First-principles data

We ran rev-vdW-DF2 on MoO2Cl2* dissociation into MoOCl2* and O* on the Si-terminated (112) surface of tetragonal MoSi2 with 8.1 preadsorbed Cl atoms per nm² (cell cross-section 1.24 nm^2) (remark: this method missed its lab check on clean surfaces' barriers; the layer has a lower arrangement that the search missed; the surface itself rearranges; the layer rearranges into a higher form than its reference, and a lower one may exist; may include a further rebuilding of the surface) and found that its energy of the transition state relative to the gas-phase reactant is -0.75 eV and its energy of the transition state less that on the clean surface, both relative to the gas is 1.82 eV.

When In_3/ML-MoS2 (ML = monolayer) (without surface reaction) is calculated with PBEsol (remark: the same calculation in r2SCAN+rVV10 missed its lab check; the heaped form may be barely stable, or a saddle), the energy of the heaped or upright form less the flat-lying form is 0.46 eV.

We ran HSE06 on F on the O site complexed with Mg on the Al site in α-aluminium oxide (#167) (most stable geometry for each charge state) (remark: the supercell may bias an open shell's anisotropy; not checked against measurements) and found that its slope of the formation energy with tensile biaxial strain in the (001) plane (charge +1, Fermi level at the valence band top) is -86 meV/%, its slope of the formation energy with tensile strain under uniaxial stress along [100] (charge +1, Fermi level at the valence band top, minimum over orientations) is -49 meV/% and its slope of the formation energy with tensile strain under uniaxial stress along [100] (charge +1, Fermi level at the valence band top, maximum over orientations) is -8 meV/%.

When SiCl2/Si(100)-(2×1)-Cl (one Cl bonded to each dimer atom) (undissociated, 0.85 molecules/nm²) is calculated with rev-vdW-DF2//r²SCAN+rVV10 (remark: not checked against measurements; at best metastable, as a reacted form is lower in r2SCAN+rVV10), the adsorption energy (negative if bound) is -0.25 eV.

When the gas-phase reaction SiPh(OMe)3 + NH3 → SiPh(NH2)(OMe)2 + MeOH is calculated with PBE0-D3(BJ) (remark: not checked against measurements; the barrier from the reactants' complex may be much higher), the activation enthalpy at 298 K (one step, from separated reactants) is 108.5 kJ/mol and the activation entropy at 298 K and 1 bar (one step, from separated reactants) is -177 J/(mol K).

We ran ωB97M-V//ωB97X-D3(BJ) on the gas-phase dissociative electron attachment e⁻ + PdH(acac) → PdH + acac⁻ (acac: acetylacetonato) (remark: not checked against measurements) and found that its thermochemical threshold energy at 0 K is -0.30 eV.

We ran rev-vdW-DF2 on the reaction Ru(dmpd)2(g) + 14 HCOOH(g) → Ru(s) + 28 CO(g) + 25 H2(g) (dmpd: 2,4-dimethylpentadienyl) (remark: this method missed its lab check, putting depositions too far uphill) and found that its electronic reaction energy is 35.46 eV, its reaction free energy with each gas at 1 bar (200 °C) is 3.93 eV, its reaction free energy with each gas at 1 bar (300 °C) is -1.31 eV and its reaction free energy with each gas at 1 bar (400 °C) is -6.59 eV.

We ran PBEsol on ZrB2 (P6/mmm) (AlB2-type structure, in shear on (10-10) along [0001], other stresses relaxed) (remark: past the peak, where the crystal may have given way) and found that its true shear stress (at 30.6% shear strain) is 31.0 GPa.

We ran r²SCAN with half a core hole on an O atom (neighbours Zn at 2.08 Å (which has 4 O), In at 2.18 Å (6 O), In at 2.19 Å (5 O), In at 2.27 Å (5 O)) in low-density amorphous InGaZnO4 (4.75 g/cm³) (melt-quench model no. 3, without defects, 1 eV smearing, energy calibration from the experimental ZnO peak position) (remark: not checked against measurements; a learned potential made the glass) and found that its peak cross-section of the O K-edge absorption (1st of 3 peaks) is 1.25 Mb, its peak cross-section of the O K-edge absorption (2nd of 3 peaks) is 0.86 Mb and its peak cross-section of the O K-edge absorption (3rd of 3 peaks) is 0.89 Mb.

When gaseous CuCp⁺ (doublet, cation of: (cyclopentadienyl)copper) is calculated with ωB97X-D3(BJ), the shortest Cu-C distance (center to ligand) is 2.229 Å and the longest Cu-C distance (center to ligand) is 2.250 Å.

We ran DD-RSH-CAM on a Ta interstitial in 4H-silicon carbide (remark: a lower state may be missing; a charge may not be stable; this method missed its lab check) and found that its highest stable charge is 5 e.

When the electron-induced heterolytic cleavage SiF4 → SiF3⁺ + F⁻ in the gas phase is calculated with r²SCAN-D4//ωB97X-D3(BJ) (remark: not checked against measurements), the thermochemical threshold energy at 0 K is 12.80 eV.

When an O vacancy with added NH near the interface of amorphous HfO2 on amorphous In2O3 (1.0 Å into the amorphous HfO2 from interface 1) is calculated with r2SCAN (remark: one site in one model; shallow levels aren't counted; the passivant doesn't stay bonded at the defect; its depth differs with its charge), the stable charge with the Fermi level at the VBM of amorphous In2O3 is 4 e and the stable charge with the Fermi level at the CBM of amorphous In2O3 is 0.00 e.

We ran ωB97X-D3(BJ) on gaseous NiH2⁻ (doublet, anion of: nickel dihydride) and found that its zero-point energy is 0.272 eV.

When the reaction HfCp(NMe2)3 → Hf(C5H5)(NMe2)2* + NMe2* (HfCp(NMe2)3 = (cyclopentadienyl)tris(dimethylamido)hafnium) at a full inhibitor layer of HCOOH (bound by HCOOH → CHO2* + ½ H2; 6.7 per nm²), less one molecule per cell, on Cu(111) (clean surface) (10 Pa gas pressure, 1.48 nm² cell) is calculated with transition-state theory on r²SCAN+rVV10 (remark: not checked against measurements; the inhibitors move aside, over an unknown barrier; the product can fall back, so it assumes a further step that takes 1 s; with estimated vibrations), the log10 of the net rate per site in s⁻¹, ignoring competing reactions (150 °C) is -0.9, the log10 of the net rate per site in s⁻¹, ignoring competing reactions (250 °C) is -2.3 and the log10 of the net rate per site in s⁻¹, ignoring competing reactions (350 °C) is -4.6.

We ran CCSD(T)//ωB97X-D3(BJ) on the gas-phase ligand exchange RhCl(PF3)2 + SiH2Cl2 → RhH(PF3)2 + SiHCl3 (remark: not checked against measurements) and found that its reaction enthalpy at 298 K is 8.3 kJ/mol.